Relaxed structures from a DFT study of these cases:
- a 2-atom Zn cluster on bare Si(100), with buckled dimers (p(2×2))
- a single Zn adatom on bare Si(100), with buckled dimers (p(2×2))
- a 3-atom Zn cluster on bare Si(100), with buckled dimers (p(2×2))
- a 4-atom Zn cluster on bare Si(100), with buckled dimers (p(2×2))
- a 5-atom Zn cluster on bare Si(100), with buckled dimers (p(2×2))
- a 6-atom Zn cluster on bare Si(100), with buckled dimers (p(2×2))

They can include metastable forms and reference structures, such as a clean host or a free molecule. Learned potentials proposed many of the starting structures, and made any amorphous part.

A slab (H16Si56Zn3), relaxed in PBEsol with the first 32 atoms held:
75
Lattice="10.8715 0 0 0 10.8715 0 0 0 27.7" pbc="T T F"
H 0.814 0.798 2.007
H 6.227 0.815 2
H 1.92 1.904 2.007
H 7.338 1.927 2
H 3.515 3.532 2.007
H 8.969 3.509 2
H 4.622 4.638 2.007
H 10.08 4.621 2
H 6.25 6.233 2.007
H 0.791 6.251 2
H 7.356 7.34 2.007
H 1.903 7.362 2
H 3.533 8.945 2
H 8.951 8.968 2.007
H 4.644 10.056 2
H 10.057 10.074 2.007
Si 0 0 2.928
Si 5.436 0 2.928
Si 2.718 2.718 2.928
Si 8.154 2.718 2.928
Si 0 5.436 2.928
Si 5.436 5.436 2.928
Si 2.718 8.154 2.928
Si 8.154 8.154 2.928
Si 4.077 1.359 4.287
Si 9.513 1.359 4.287
Si 1.359 4.077 4.287
Si 6.795 4.077 4.287
Si 4.077 6.795 4.287
Si 9.513 6.795 4.287
Si 1.359 9.513 4.287
Si 6.795 9.513 4.287
Si 8.129 0.024 5.649
Si 5.465 2.686 5.646
Si 10.855 2.731 5.631
Si 8.169 5.42 5.627
Si 2.712 5.463 5.648
Si 0.038 8.132 5.644
Si 5.393 8.185 5.639
Si 2.745 10.833 5.639
Si 1.352 1.329 6.908
Si 4.094 4.075 6.927
Si 6.764 6.783 6.897
Si 9.519 9.513 6.917
Si 9.511 4.076 7.029
Si 6.76 1.323 7.098
Si 1.43 6.854 7.083
Si 4.069 9.509 7.1
Si 2.744 2.674 8.203
Si 8.1 8.182 8.19
Si 0.035 5.453 8.348
Si 5.417 5.454 8.278
Si 0.027 10.823 8.27
Si 8.142 2.713 8.409
Si 5.399 10.842 8.537
Si 2.765 8.197 8.583
Si 9.466 6.872 9.528
Si 1.435 4.019 9.567
Si 9.622 1.389 9.669
Si 6.847 4.192 9.714
Si 3.848 1.307 9.811
Si 4.296 6.809 9.832
Si 6.727 9.279 9.8
Si 1.383 9.725 9.848
Si 4.791 3.331 10.437
Si 8.755 10.221 10.396
Si 3.199 4.992 10.878
Si 10.411 8.634 10.862
Si 0.41 2.417 10.992
Si 7.879 5.888 11.009
Si 2.166 0.573 11.39
Si 5.998 7.606 11.382
Zn 9.743 4.228 11.755
Zn 1.255 5.14 12.219
Zn 10.19 6.683 12.198

A slab (H16Si56Zn3), relaxed in rev-vdW-DF2 with the first 32 atoms held:
75
Lattice="10.8715 0 0 0 10.8715 0 0 0 27.7" pbc="T T F"
H 0.814 0.798 2.007
H 6.227 0.815 2
H 1.92 1.904 2.007
H 7.338 1.927 2
H 3.515 3.532 2.007
H 8.969 3.509 2
H 4.622 4.638 2.007
H 10.08 4.621 2
H 6.25 6.233 2.007
H 0.791 6.251 2
H 7.356 7.34 2.007
H 1.903 7.362 2
H 3.533 8.945 2
H 8.951 8.968 2.007
H 4.644 10.056 2
H 10.057 10.074 2.007
Si 0 0 2.928
Si 5.436 0 2.928
Si 2.718 2.718 2.928
Si 8.154 2.718 2.928
Si 0 5.436 2.928
Si 5.436 5.436 2.928
Si 2.718 8.154 2.928
Si 8.154 8.154 2.928
Si 4.077 1.359 4.287
Si 9.513 1.359 4.287
Si 1.359 4.077 4.287
Si 6.795 4.077 4.287
Si 4.077 6.795 4.287
Si 9.513 6.795 4.287
Si 1.359 9.513 4.287
Si 6.795 9.513 4.287
Si 8.17 5.42 5.643
Si 5.389 8.188 5.65
Si 8.125 0.037 5.657
Si 5.462 2.691 5.657
Si 10.855 2.727 5.653
Si 2.712 5.458 5.662
Si 0.031 8.128 5.652
Si 2.741 10.843 5.651
Si 1.362 1.337 6.949
Si 6.769 6.795 6.913
Si 9.521 9.528 6.918
Si 4.105 4.083 6.957
Si 6.771 1.352 7.125
Si 9.499 4.064 7.067
Si 1.396 6.822 7.104
Si 4.063 9.521 7.117
Si 8.101 8.211 8.2
Si 2.746 2.701 8.256
Si 5.449 5.451 8.306
Si 0.037 10.803 8.295
Si -0.001 5.43 8.419
Si 8.14 2.724 8.503
Si 5.406 0.003 8.552
Si 2.733 8.18 8.568
Si 9.409 6.877 9.565
Si 9.601 1.309 9.733
Si 1.402 3.987 9.667
Si 6.829 4.213 9.842
Si 4.256 6.808 9.796
Si 6.707 9.309 9.817
Si 3.869 1.322 9.855
Si 1.347 9.644 9.881
Si 8.757 10.143 10.526
Si 4.784 3.333 10.6
Si 3.158 5.034 10.913
Si 0.538 2.168 10.983
Si 7.703 6.081 11.042
Si 10.42 8.511 10.997
Si 2.258 0.416 11.422
Si 5.841 7.714 11.38
Zn 10.411 3.94 12.259
Zn 9.802 6.454 12.305
Zn 1.401 5.734 12.403

A slab (H16Si56Zn3), relaxed in PBEsol with the first 32 atoms held:
75
Lattice="10.8715 0 0 0 10.8715 0 0 0 27.7" pbc="T T F"
H 0.814 0.798 2.007
H 6.227 0.815 2
H 1.92 1.904 2.007
H 7.338 1.927 2
H 3.515 3.532 2.007
H 8.969 3.509 2
H 4.622 4.638 2.007
H 10.08 4.621 2
H 6.25 6.233 2.007
H 0.791 6.251 2
H 7.356 7.34 2.007
H 1.903 7.362 2
H 3.533 8.945 2
H 8.951 8.968 2.007
H 4.644 10.056 2
H 10.057 10.074 2.007
Si 0 0 2.928
Si 5.436 0 2.928
Si 2.718 2.718 2.928
Si 8.154 2.718 2.928
Si 0 5.436 2.928
Si 5.436 5.436 2.928
Si 2.718 8.154 2.928
Si 8.154 8.154 2.928
Si 4.077 1.359 4.287
Si 9.513 1.359 4.287
Si 1.359 4.077 4.287
Si 6.795 4.077 4.287
Si 4.077 6.795 4.287
Si 9.513 6.795 4.287
Si 1.359 9.513 4.287
Si 6.795 9.513 4.287
Si 8.132 0.039 5.631
Si 5.475 2.695 5.65
Si 10.833 2.741 5.65
Si 2.721 5.443 5.648
Si 8.175 5.397 5.631
Si 0.054 8.112 5.63
Si 5.382 8.196 5.63
Si 2.715 10.865 5.648
Si 1.324 1.356 6.948
Si 4.112 4.08 6.948
Si 6.755 6.775 6.851
Si 9.553 9.533 6.851
Si 6.815 1.371 7.097
Si 9.493 4.065 7.097
Si 1.385 6.772 7.082
Si 4.051 9.535 7.082
Si 8.154 8.154 8.044
Si 2.718 2.718 8.239
Si 5.479 5.448 8.287
Si 10.829 10.86 8.287
Si 5.423 0.019 8.461
Si 0.013 5.417 8.461
Si 2.718 8.154 8.49
Si 8.154 2.718 8.55
Si 9.396 6.902 9.53
Si 6.911 9.406 9.53
Si 9.63 1.321 9.811
Si 4.091 1.511 9.757
Si 1.346 3.925 9.757
Si 6.678 4.115 9.812
Si 4.19 6.795 9.775
Si 1.246 9.513 9.775
Si 2.004 0.737 10.454
Si 3.432 4.699 10.454
Si 7.697 5.969 10.884
Si 6.034 7.706 10.94
Si 10.274 8.601 10.941
Si 8.61 10.338 10.883
Si 0.435 2.277 11.207
Si 5.001 3.159 11.207
Zn 9.314 6.929 12.404
Zn 6.994 9.379 12.404
Zn 8.152 8.152 14.276

A slab (H16Si56Zn3), relaxed in rev-vdW-DF2 with the first 32 atoms held:
75
Lattice="10.8715 0 0 0 10.8715 0 0 0 27.7" pbc="T T F"
H 0.814 0.798 2.007
H 6.227 0.815 2
H 1.92 1.904 2.007
H 7.338 1.927 2
H 3.515 3.532 2.007
H 8.969 3.509 2
H 4.622 4.638 2.007
H 10.08 4.621 2
H 6.25 6.233 2.007
H 0.791 6.251 2
H 7.356 7.34 2.007
H 1.903 7.362 2
H 3.533 8.945 2
H 8.951 8.968 2.007
H 4.644 10.056 2
H 10.057 10.074 2.007
Si 0 0 2.928
Si 5.436 0 2.928
Si 2.718 2.718 2.928
Si 8.154 2.718 2.928
Si 0 5.436 2.928
Si 5.436 5.436 2.928
Si 2.718 8.154 2.928
Si 8.154 8.154 2.928
Si 4.077 1.359 4.287
Si 9.513 1.359 4.287
Si 1.359 4.077 4.287
Si 6.795 4.077 4.287
Si 4.077 6.795 4.287
Si 9.513 6.795 4.287
Si 1.359 9.513 4.287
Si 6.795 9.513 4.287
Si 8.133 0.038 5.645
Si 8.174 5.398 5.645
Si 0.053 8.114 5.642
Si 5.384 8.194 5.643
Si 5.472 2.697 5.663
Si 10.835 2.739 5.663
Si 2.721 5.443 5.661
Si 2.715 10.865 5.661
Si 6.755 6.776 6.876
Si 9.553 9.532 6.876
Si 1.328 1.358 6.974
Si 4.108 4.078 6.973
Si 6.812 1.373 7.12
Si 9.495 4.064 7.12
Si 1.384 6.773 7.105
Si 4.052 9.534 7.105
Si 8.154 8.154 8.08
Si 2.718 2.718 8.281
Si 5.478 5.445 8.319
Si 10.829 10.863 8.32
Si 5.422 0.02 8.498
Si 0.015 5.417 8.498
Si 2.717 8.154 8.527
Si 8.154 2.718 8.586
Si 9.395 6.901 9.574
Si 6.913 9.408 9.573
Si 4.085 1.505 9.816
Si 1.351 3.932 9.817
Si 4.188 6.791 9.825
Si 1.247 9.517 9.826
Si 9.623 1.315 9.863
Si 6.684 4.122 9.862
Si 2.011 0.727 10.572
Si 3.425 4.71 10.573
Si 7.712 5.971 10.954
Si 6.026 7.722 10.998
Si 10.28 8.586 11
Si 8.594 10.338 10.956
Si 0.415 2.291 11.287
Si 5.021 3.146 11.287
Zn 9.364 6.883 12.518
Zn 6.941 9.422 12.517
Zn 8.156 8.157 14.464

A slab (H16Si56Zn4), relaxed in r2SCAN+rVV10 with the first 32 atoms held:
76
Lattice="10.8715 0 0 0 10.8715 0 0 0 27.7" pbc="T T F"
H 0.814 0.798 2.007
H 6.227 0.815 2
H 1.92 1.904 2.007
H 7.338 1.927 2
H 3.515 3.532 2.007
H 8.969 3.509 2
H 4.622 4.638 2.007
H 10.08 4.621 2
H 6.25 6.233 2.007
H 0.791 6.251 2
H 7.356 7.34 2.007
H 1.903 7.362 2
H 3.533 8.945 2
H 8.951 8.968 2.007
H 4.644 10.056 2
H 10.057 10.074 2.007
Si 0 0 2.928
Si 5.436 0 2.928
Si 2.718 2.718 2.928
Si 8.154 2.718 2.928
Si 0 5.436 2.928
Si 5.436 5.436 2.928
Si 2.718 8.154 2.928
Si 8.154 8.154 2.928
Si 4.077 1.359 4.287
Si 9.513 1.359 4.287
Si 1.359 4.077 4.287
Si 6.795 4.077 4.287
Si 4.077 6.795 4.287
Si 9.513 6.795 4.287
Si 1.359 9.513 4.287
Si 6.795 9.513 4.287
Si 8.12 0.018 5.639
Si 5.458 2.68 5.639
Si 10.843 2.765 5.649
Si 8.197 5.412 5.649
Si 2.696 5.451 5.644
Si 0.019 8.128 5.645
Si 5.423 8.171 5.647
Si 2.731 10.863 5.647
Si 1.352 1.393 6.918
Si 4.067 4.052 6.908
Si 6.824 6.792 6.917
Si 9.49 9.499 6.91
Si 6.792 1.352 7.079
Si 9.544 4.111 7.122
Si 1.347 6.779 7.075
Si 4.072 9.511 7.067
Si 10.827 0.041 8.184
Si 5.478 5.39 8.183
Si 2.702 2.729 8.282
Si 8.161 8.138 8.284
Si 2.7 8.136 8.442
Si 8.166 2.728 8.459
Si 5.425 10.861 8.477
Si 0.035 5.47 8.578
Si 4.154 6.647 9.598
Si 1.211 9.591 9.601
Si 9.482 1.24 9.728
Si 4.011 1.432 9.722
Si 6.676 4.042 9.727
Si 6.866 9.447 9.727
Si 1.544 4.103 9.867
Si 9.536 6.977 9.864
Si 0.668 2.028 10.514
Si 7.463 6.1 10.51
Si 2.275 0.371 10.989
Si 5.808 7.709 10.991
Si 5.087 3.008 11.14
Si 8.444 10.524 11.141
Si 3.4 4.935 11.161
Si 10.366 8.832 11.158
Zn 6.192 0.754 11.961
Zn 3.54 7.179 12.147
Zn 1.735 8.928 12.146
Zn 4.353 9.827 12.055

A slab (H16Si56Zn4), relaxed in r2SCAN+rVV10 with the first 32 atoms held:
76
Lattice="10.8715 0 0 0 10.8715 0 0 0 27.7" pbc="T T F"
H 0.814 0.798 2.007
H 6.227 0.815 2
H 1.92 1.904 2.007
H 7.338 1.927 2
H 3.515 3.532 2.007
H 8.969 3.509 2
H 4.622 4.638 2.007
H 10.08 4.621 2
H 6.25 6.233 2.007
H 0.791 6.251 2
H 7.356 7.34 2.007
H 1.903 7.362 2
H 3.533 8.945 2
H 8.951 8.968 2.007
H 4.644 10.056 2
H 10.057 10.074 2.007
Si 0 0 2.928
Si 5.436 0 2.928
Si 2.718 2.718 2.928
Si 8.154 2.718 2.928
Si 0 5.436 2.928
Si 5.436 5.436 2.928
Si 2.718 8.154 2.928
Si 8.154 8.154 2.928
Si 4.077 1.359 4.287
Si 9.513 1.359 4.287
Si 1.359 4.077 4.287
Si 6.795 4.077 4.287
Si 4.077 6.795 4.287
Si 9.513 6.795 4.287
Si 1.359 9.513 4.287
Si 6.795 9.513 4.287
Si 8.129 0.017 5.64
Si 5.457 2.688 5.64
Si 10.859 2.735 5.65
Si 8.167 5.428 5.65
Si 2.684 5.456 5.635
Si 0.025 8.115 5.635
Si 5.409 8.2 5.649
Si 2.76 10.848 5.65
Si 1.389 1.355 6.926
Si 4.053 4.059 6.899
Si 6.787 6.828 6.926
Si 9.498 9.485 6.899
Si 6.78 1.341 7.08
Si 9.509 4.077 7.071
Si 1.362 6.795 7.081
Si 4.107 9.546 7.124
Si 5.378 5.473 8.176
Si 0.037 10.814 8.176
Si 2.728 2.709 8.283
Si 8.145 8.165 8.282
Si 8.136 2.7 8.441
Si 10.868 5.432 8.471
Si 2.732 8.168 8.468
Si 5.466 0.03 8.584
Si 9.588 1.196 9.596
Si 6.632 4.153 9.596
Si 1.445 4.026 9.725
Si 4.05 6.663 9.73
Si 9.462 6.881 9.724
Si 1.227 9.485 9.73
Si 4.095 1.552 9.87
Si 6.988 9.53 9.87
Si 2.015 0.68 10.505
Si 6.117 7.45 10.505
Si 0.368 2.285 10.948
Si 7.721 5.804 10.948
Si 4.928 3.402 11.162
Si 3.01 5.094 11.16
Si 10.529 8.447 11.16
Si 8.838 10.365 11.163
Zn 0.719 6.155 12.004
Zn 8.963 1.742 12.142
Zn 7.176 3.522 12.141
Zn 9.787 4.356 12.115

A slab (H16Si56Zn4), relaxed in r2SCAN+rVV10 with the first 32 atoms held:
76
Lattice="10.8715 0 0 0 10.8715 0 0 0 27.7" pbc="T T F"
H 0.814 0.798 2.007
H 6.227 0.815 2
H 1.92 1.904 2.007
H 7.338 1.927 2
H 3.515 3.532 2.007
H 8.969 3.509 2
H 4.622 4.638 2.007
H 10.08 4.621 2
H 6.25 6.233 2.007
H 0.791 6.251 2
H 7.356 7.34 2.007
H 1.903 7.362 2
H 3.533 8.945 2
H 8.951 8.968 2.007
H 4.644 10.056 2
H 10.057 10.074 2.007
Si 0 0 2.928
Si 5.436 0 2.928
Si 2.718 2.718 2.928
Si 8.154 2.718 2.928
Si 0 5.436 2.928
Si 5.436 5.436 2.928
Si 2.718 8.154 2.928
Si 8.154 8.154 2.928
Si 4.077 1.359 4.287
Si 9.513 1.359 4.287
Si 1.359 4.077 4.287
Si 6.795 4.077 4.287
Si 4.077 6.795 4.287
Si 9.513 6.795 4.287
Si 1.359 9.513 4.287
Si 6.795 9.513 4.287
Si 8.121 0.04 5.642
Si 5.478 2.689 5.649
Si 10.84 2.744 5.64
Si 8.162 5.418 5.641
Si 0.029 8.135 5.646
Si 5.396 8.186 5.638
Si 2.732 10.845 5.641
Si 2.723 5.437 5.651
Si 1.352 1.36 6.909
Si 4.116 4.06 6.946
Si 6.753 6.785 6.908
Si 9.51 9.54 6.902
Si 6.805 1.367 7.12
Si 9.488 4.067 7.075
Si 1.387 6.79 7.063
Si 4.072 9.522 7.09
Si 10.842 0.031 8.25
Si 2.776 2.647 8.217
Si 8.119 8.181 8.161
Si 5.459 5.421 8.295
Si 0.018 5.413 8.414
Si 5.41 0.023 8.504
Si 8.147 2.74 8.547
Si 2.73 8.149 8.487
Si 1.452 3.936 9.601
Si 9.408 6.863 9.557
Si 6.802 9.403 9.711
Si 1.28 9.612 9.676
Si 3.97 1.396 9.816
Si 9.66 1.39 9.823
Si 6.761 4.197 9.841
Si 4.135 6.698 9.765
Si 8.848 10.177 10.484
Si 4.878 3.268 10.938
Si 6.015 7.559 10.92
Si 10.424 8.543 10.947
Si 3.124 4.923 10.986
Si 2.235 0.411 11.109
Si 0.596 2.251 11.109
Si 7.796 5.95 11.076
Zn 9.974 6.322 12.137
Zn 0.693 4.418 12.171
Zn 1.92 6.716 12.284
Zn 2.254 9.13 12.253

A slab (H16Si56Zn4), relaxed in r2SCAN+rVV10 with the first 32 atoms held:
76
Lattice="10.8715 0 0 0 10.8715 0 0 0 27.7" pbc="T T F"
H 0.814 0.798 2.007
H 6.227 0.815 2
H 1.92 1.904 2.007
H 7.338 1.927 2
H 3.515 3.532 2.007
H 8.969 3.509 2
H 4.622 4.638 2.007
H 10.08 4.621 2
H 6.25 6.233 2.007
H 0.791 6.251 2
H 7.356 7.34 2.007
H 1.903 7.362 2
H 3.533 8.945 2
H 8.951 8.968 2.007
H 4.644 10.056 2
H 10.057 10.074 2.007
Si 0 0 2.928
Si 5.436 0 2.928
Si 2.718 2.718 2.928
Si 8.154 2.718 2.928
Si 0 5.436 2.928
Si 5.436 5.436 2.928
Si 2.718 8.154 2.928
Si 8.154 8.154 2.928
Si 4.077 1.359 4.287
Si 9.513 1.359 4.287
Si 1.359 4.077 4.287
Si 6.795 4.077 4.287
Si 4.077 6.795 4.287
Si 9.513 6.795 4.287
Si 1.359 9.513 4.287
Si 6.795 9.513 4.287
Si 8.137 0.038 5.644
Si 5.471 2.696 5.649
Si 10.834 2.739 5.648
Si 8.169 5.402 5.637
Si 0.047 8.125 5.634
Si 5.388 8.191 5.636
Si 2.724 10.852 5.644
Si 2.716 5.446 5.65
Si 1.327 1.341 6.929
Si 4.112 4.083 6.949
Si 6.76 6.783 6.873
Si 9.553 9.532 6.885
Si 6.806 1.374 7.103
Si 9.488 4.059 7.096
Si 1.382 6.788 7.079
Si 4.056 9.529 7.094
Si 8.155 8.152 8.088
Si 2.73 2.684 8.208
Si 10.846 0.007 8.306
Si 5.474 5.446 8.297
Si 10.857 5.447 8.442
Si 5.44 0.004 8.477
Si 2.712 8.159 8.509
Si 8.13 2.732 8.562
Si 9.388 6.899 9.579
Si 6.925 9.405 9.584
Si 1.376 3.959 9.667
Si 9.557 1.278 9.818
Si 4.089 1.499 9.755
Si 6.714 4.184 9.843
Si 4.192 6.801 9.792
Si 1.208 9.48 9.814
Si 3.41 4.733 10.518
Si 2.076 0.641 10.552
Si 7.723 5.994 11.005
Si 6.028 7.699 10.972
Si 10.28 8.549 11.047
Si 8.617 10.306 10.976
Si 0.448 2.26 11.071
Si 4.994 3.177 11.171
Zn 0.059 4.306 12.318
Zn 9.853 6.442 12.293
Zn 6.954 9.38 12.476
Zn 8.307 7.76 13.769

A slab (H16Si56Zn4), relaxed in PBEsol with the first 32 atoms held:
76
Lattice="10.8715 0 0 0 10.8715 0 0 0 27.7" pbc="T T F"
H 0.814 0.798 2.007
H 6.227 0.815 2
H 1.92 1.904 2.007
H 7.338 1.927 2
H 3.515 3.532 2.007
H 8.969 3.509 2
H 4.622 4.638 2.007
H 10.08 4.621 2
H 6.25 6.233 2.007
H 0.791 6.251 2
H 7.356 7.34 2.007
H 1.903 7.362 2
H 3.533 8.945 2
H 8.951 8.968 2.007
H 4.644 10.056 2
H 10.057 10.074 2.007
Si 0 0 2.928
Si 5.436 0 2.928
Si 2.718 2.718 2.928
Si 8.154 2.718 2.928
Si 0 5.436 2.928
Si 5.436 5.436 2.928
Si 2.718 8.154 2.928
Si 8.154 8.154 2.928
Si 4.077 1.359 4.287
Si 9.513 1.359 4.287
Si 1.359 4.077 4.287
Si 6.795 4.077 4.287
Si 4.077 6.795 4.287
Si 9.513 6.795 4.287
Si 1.359 9.513 4.287
Si 6.795 9.513 4.287
Si 8.118 0.043 5.638
Si 5.48 2.688 5.647
Si 10.837 2.746 5.635
Si 2.726 5.434 5.647
Si 8.159 5.421 5.639
Si 0.03 8.136 5.642
Si 5.397 8.186 5.635
Si 2.734 10.843 5.635
Si 1.351 1.358 6.896
Si 4.122 4.063 6.944
Si 6.751 6.786 6.911
Si 9.509 9.541 6.893
Si 6.806 1.368 7.116
Si 9.481 4.065 7.064
Si 1.389 6.789 7.051
Si 4.074 9.523 7.08
Si 10.831 0.039 8.237
Si 2.784 2.638 8.2
Si 8.116 8.191 8.157
Si 5.457 5.425 8.304
Si 0.014 5.412 8.39
Si 5.406 0.025 8.49
Si 8.146 2.741 8.536
Si 2.73 8.151 8.469
Si 9.42 6.864 9.533
Si 1.437 3.927 9.563
Si 1.277 9.61 9.644
Si 6.788 9.408 9.703
Si 3.967 1.388 9.803
Si 9.657 1.395 9.808
Si 6.769 4.197 9.832
Si 4.12 6.706 9.761
Si 8.867 10.154 10.415
Si 4.868 3.274 10.894
Si 3.116 4.904 10.943
Si 6.019 7.548 10.887
Si 10.449 8.525 10.94
Si 2.225 0.407 11.084
Si 0.603 2.246 11.081
Si 7.805 5.957 11.052
Zn 0.716 4.408 12.136
Zn 9.976 6.303 12.108
Zn 1.881 6.715 12.187
Zn 2.237 9.12 12.188

A slab (H16Si56Zn4), relaxed in rev-vdW-DF2 with the first 32 atoms held:
76
Lattice="10.8715 0 0 0 10.8715 0 0 0 27.7" pbc="T T F"
H 0.814 0.798 2.007
H 6.227 0.815 2
H 1.92 1.904 2.007
H 7.338 1.927 2
H 3.515 3.532 2.007
H 8.969 3.509 2
H 4.622 4.638 2.007
H 10.08 4.621 2
H 6.25 6.233 2.007
H 0.791 6.251 2
H 7.356 7.34 2.007
H 1.903 7.362 2
H 3.533 8.945 2
H 8.951 8.968 2.007
H 4.644 10.056 2
H 10.057 10.074 2.007
Si 0 0 2.928
Si 5.436 0 2.928
Si 2.718 2.718 2.928
Si 8.154 2.718 2.928
Si 0 5.436 2.928
Si 5.436 5.436 2.928
Si 2.718 8.154 2.928
Si 8.154 8.154 2.928
Si 4.077 1.359 4.287
Si 9.513 1.359 4.287
Si 1.359 4.077 4.287
Si 6.795 4.077 4.287
Si 4.077 6.795 4.287
Si 9.513 6.795 4.287
Si 1.359 9.513 4.287
Si 6.795 9.513 4.287
Si 10.84 2.745 5.649
Si 5.396 8.185 5.648
Si 2.733 10.845 5.649
Si 8.123 0.039 5.652
Si 5.478 2.689 5.659
Si 2.722 5.437 5.662
Si 8.164 5.419 5.653
Si 0.029 8.134 5.657
Si 1.352 1.36 6.924
Si 6.755 6.787 6.929
Si 9.511 9.54 6.923
Si 4.116 4.061 6.966
Si 6.808 1.367 7.136
Si 9.49 4.068 7.095
Si 1.382 6.787 7.084
Si 4.071 9.521 7.105
Si 2.772 2.651 8.242
Si 8.122 8.18 8.194
Si 10.846 0.028 8.275
Si 5.465 5.419 8.325
Si 5.412 0.021 8.522
Si 0.013 5.414 8.452
Si 2.726 8.149 8.511
Si 8.15 2.74 8.572
Si 1.441 3.93 9.645
Si 9.408 6.863 9.606
Si 1.279 9.604 9.715
Si 3.979 1.397 9.84
Si 4.133 6.7 9.791
Si 6.788 9.399 9.752
Si 9.655 1.382 9.853
Si 6.765 4.191 9.88
Si 8.833 10.175 10.546
Si 4.889 3.254 10.996
Si 3.132 4.912 11.005
Si 5.984 7.574 10.991
Si 10.431 8.532 11.002
Si 2.251 0.398 11.138
Si 0.6 2.232 11.143
Si 7.783 5.959 11.119
Zn 0.675 4.372 12.315
Zn 9.944 6.313 12.284
Zn 1.949 6.696 12.395
Zn 2.352 9.144 12.385

A slab (H16Si56Zn4), relaxed in PBEsol with the first 32 atoms held:
76
Lattice="10.8715 0 0 0 10.8715 0 0 0 27.7" pbc="T T F"
H 0.814 0.798 2.007
H 6.227 0.815 2
H 1.92 1.904 2.007
H 7.338 1.927 2
H 3.515 3.532 2.007
H 8.969 3.509 2
H 4.622 4.638 2.007
H 10.08 4.621 2
H 6.25 6.233 2.007
H 0.791 6.251 2
H 7.356 7.34 2.007
H 1.903 7.362 2
H 3.533 8.945 2
H 8.951 8.968 2.007
H 4.644 10.056 2
H 10.057 10.074 2.007
Si 0 0 2.928
Si 5.436 0 2.928
Si 2.718 2.718 2.928
Si 8.154 2.718 2.928
Si 0 5.436 2.928
Si 5.436 5.436 2.928
Si 2.718 8.154 2.928
Si 8.154 8.154 2.928
Si 4.077 1.359 4.287
Si 9.513 1.359 4.287
Si 1.359 4.077 4.287
Si 6.795 4.077 4.287
Si 4.077 6.795 4.287
Si 9.513 6.795 4.287
Si 1.359 9.513 4.287
Si 6.795 9.513 4.287
Si 8.134 0.041 5.639
Si 5.469 2.699 5.649
Si 10.834 2.738 5.646
Si 2.718 5.445 5.647
Si 8.171 5.4 5.633
Si 0.047 8.125 5.632
Si 5.386 8.194 5.634
Si 2.723 10.854 5.641
Si 1.326 1.34 6.928
Si 6.758 6.778 6.864
Si 9.557 9.542 6.876
Si 4.114 4.087 6.952
Si 6.807 1.375 7.095
Si 9.485 4.055 7.089
Si 1.385 6.787 7.068
Si 4.053 9.532 7.086
Si 8.156 8.155 8.068
Si 2.732 2.683 8.202
Si 10.85 0.003 8.307
Si 5.476 5.452 8.298
Si 10.86 5.442 8.422
Si 5.436 0.009 8.462
Si 2.71 8.159 8.492
Si 8.128 2.731 8.552
Si 9.396 6.898 9.549
Si 6.92 9.406 9.562
Si 4.106 1.513 9.739
Si 1.362 3.954 9.654
Si 9.557 1.281 9.806
Si 6.709 4.172 9.83
Si 4.188 6.809 9.776
Si 1.206 9.469 9.798
Si 3.424 4.715 10.439
Si 2.073 0.652 10.477
Si 6.034 7.694 10.944
Si 8.623 10.296 10.945
Si 7.72 5.996 10.964
Si 10.274 8.544 11.028
Si 0.453 2.248 11.06
Si 4.995 3.179 11.178
Zn 0.057 4.315 12.255
Zn 9.843 6.441 12.253
Zn 6.978 9.361 12.453
Zn 8.329 7.752 13.733

A slab (H16Si56Zn4), relaxed in rev-vdW-DF2 with the first 32 atoms held:
76
Lattice="10.8715 0 0 0 10.8715 0 0 0 27.7" pbc="T T F"
H 0.814 0.798 2.007
H 6.227 0.815 2
H 1.92 1.904 2.007
H 7.338 1.927 2
H 3.515 3.532 2.007
H 8.969 3.509 2
H 4.622 4.638 2.007
H 10.08 4.621 2
H 6.25 6.233 2.007
H 0.791 6.251 2
H 7.356 7.34 2.007
H 1.903 7.362 2
H 3.533 8.945 2
H 8.951 8.968 2.007
H 4.644 10.056 2
H 10.057 10.074 2.007
Si 0 0 2.928
Si 5.436 0 2.928
Si 2.718 2.718 2.928
Si 8.154 2.718 2.928
Si 0 5.436 2.928
Si 5.436 5.436 2.928
Si 2.718 8.154 2.928
Si 8.154 8.154 2.928
Si 4.077 1.359 4.287
Si 9.513 1.359 4.287
Si 1.359 4.077 4.287
Si 6.795 4.077 4.287
Si 4.077 6.795 4.287
Si 9.513 6.795 4.287
Si 1.359 9.513 4.287
Si 6.795 9.513 4.287
Si 8.169 5.402 5.648
Si 0.047 8.124 5.644
Si 5.387 8.191 5.646
Si 8.137 0.038 5.653
Si 5.471 2.698 5.66
Si 10.836 2.737 5.661
Si 2.717 5.445 5.66
Si 2.722 10.854 5.655
Si 6.757 6.781 6.891
Si 9.554 9.534 6.9
Si 1.329 1.341 6.956
Si 4.114 4.086 6.97
Si 6.808 1.375 7.119
Si 9.49 4.06 7.117
Si 1.381 6.785 7.097
Si 4.055 9.53 7.111
Si 8.159 8.151 8.109
Si 2.736 2.686 8.241
Si 10.846 0.003 8.339
Si 5.477 5.445 8.33
Si 5.439 0.007 8.5
Si 10.859 5.446 8.475
Si 2.713 8.154 8.532
Si 8.131 2.733 8.589
Si 9.381 6.896 9.616
Si 6.924 9.406 9.612
Si 1.378 3.959 9.712
Si 4.105 1.508 9.795
Si 4.189 6.801 9.833
Si 1.212 9.471 9.849
Si 9.557 1.28 9.857
Si 6.709 4.173 9.883
Si 2.088 0.636 10.593
Si 3.418 4.724 10.578
Si 6.035 7.705 11.012
Si 8.607 10.305 11.02
Si 0.455 2.257 11.118
Si 7.732 5.98 11.058
Si 10.28 8.541 11.091
Si 5.019 3.157 11.27
Zn 9.844 6.457 12.414
Zn 0.075 4.288 12.494
Zn 6.93 9.403 12.585
Zn 8.322 7.792 13.996
